[RPBE-D3//r2SCAN+rVV10] WCl6 on Si(100)-(2×1) with each dimer atom capped by a single H, coverage 0.85 per nm², intact (remark: not checked against measurements; the gap nearly closes, so it's sensitive to the cell and method): adsorption energy (negative if bound) = -0.58 eV
[HSE06-D3//r2SCAN+rVV10] Mn(EtCp)2 adsorbed on α-cristobalite SiO2(101) with 4.9 single silanols per nm², coverage 0.61 per nm², intact (remark: the same calculation in r2SCAN+rVV10 missed its lab check): adsorption energy (negative if bound) = -1.15 eV
[r2SCAN+rVV10] RuO4 adsorbate on monoclinic HfO2(001) bearing 7.6 bridging F per nm² from fluorination, coverage 0.95 per nm², intact (remark: not checked against measurements; one of several forms of this termination; the surface is metastable, as it has a lower form): adsorption energy (negative if bound) = -0.85 eV
[RPBE//rev-vdW-DF2] SiH2F2/Mo(110) (remark: the same calculation in rev-vdW-DF2 missed its lab check; some starts fell apart, so it may be short-lived): adsorption energy (negative if bound) = -1.43 eV, formation energy (against HF(g), SiH4(g) and H2(g)) = -3.65 eV
[rev-vdW-DF2] clean beta-phase Mo2N(001) substrate after MoOCl4 adsorption, coverage 0.69 per nm², intact (remark: the same calculation in r2SCAN+rVV10 missed its lab check; the surface is metastable, as it has a lower form): adsorption energy (negative if bound) = -6.05 eV
[r2SCAN+rVV10] H2 adsorbed at the a-Al2O3 surface with an F density of 7.2 per nm², coverage 0.90 per nm², intact (remark: not checked against measurements; one small patch, and a learned potential made the glass; the surface is metastable, as it has a lower form): adsorption energy (negative if bound) = -0.19 eV
[rev-vdW-DF2//r2SCAN+rVV10] Zr(NMe2)4 adsorbed on fluorinated wurtzite ZnO(10-10), with 11.9 F per nm², coverage 0.50 per nm², intact (remark: not checked against measurements; the surface is metastable, as it has a lower form; a bond of the surface opens): adsorption energy (negative if bound) = -2.60 eV
[r2SCAN+rVV10] InMe3 adsorbed on a free monolayer of WSe2, coverage 0.66 per nm², intact (remark: not checked against measurements): adsorption energy (negative if bound) = -0.57 eV
[ωB97M-V//r2SCAN+rVV10] Ta(NMe2)5 adsorbed on bare Ge(100), with buckled dimers (p(2×2)), coverage 0.78 per nm², intact (remark: the same calculation in r2SCAN+rVV10 missed its lab check; partly dissociated, with a bond stretched by over 18%; at best metastable, as a reacted form is lower in r2SCAN+rVV10): adsorption energy (negative if bound) = -1.66 eV
[rev-vdW-DF2] HfCp2Cl2 adsorbed on TiN(111), with a full layer of NH in the places of the next N, coverage 1.08 per nm², intact (remark: not checked against measurements; an idealized termination): adsorption energy (negative if bound) = -0.71 eV
[vdW-DF2] CHF3 on W(110) precovered with 0.5 ML O in threefold hollow sites, (2×1) cell, coverage 0.88 per nm², intact (remark: not checked against measurements): adsorption energy (negative if bound) = -0.27 eV
[vdW-DF2] RuCp2 adsorbed on bare NiSi(010), in the setting Pnma, whose b is the shortest axis, coverage 0.89 per nm², intact (remark: not checked against measurements; the thin slab distorts; the surface is metastable, as it has a lower form; at best metastable, as a reacted form is lower in r2SCAN+rVV10): adsorption energy (negative if bound) = -0.51 eV
[ωB97M-V//r2SCAN+rVV10] atomic O adsorbed on amorphous Si3N4 with 4.3 NH2 and 4.3 NH per nm², coverage 0.86 per nm² (remark: not checked against measurements; one small patch, and a learned potential made the glass; the surface is metastable, as it has a lower form; a bond of the surface opens): adsorption energy (negative if bound) = -3.42 eV, adsorption energy (against half a free O2 molecule) = -0.75 eV
[optB88-vdW//rev-vdW-DF2] H2 coadsorbed with EtCp on Rh(111) (EtCp preadsorbed at 2.5 nm⁻²), 1.57 nm² cell (remark: the same calculation in rev-vdW-DF2 missed its lab check on clean surfaces; an adsorbed state may be short-lived; it may split as it lands): adsorption energy (negative if bound) = -0.07 eV
[rev-vdW-DF2] adsorbed TiBr4 on the silicon-terminated (111) surface of C54-phase TiSi2 already bearing 8.8 bromine adatoms per square nanometer, 1.36 nm² cell (remark: this method missed its lab check on clean surfaces; the surface itself rearranges; it may split as it lands; the layer has a lower arrangement that the search missed; the search may have missed a lower arrangement of the layer; may include a further rebuilding of the surface; the layer is metastable): adsorption energy (negative if bound) = -0.46 eV
[r2SCAN+rVV10] SiMe3(NEt2) adsorbed on Si0.5Ge0.5(100)-(2×1), with one H on each dimer atom, coverage 0.82 per nm², intact (remark: not checked against measurements; one random arrangement of the alloy): adsorption energy (negative if bound) = -0.57 eV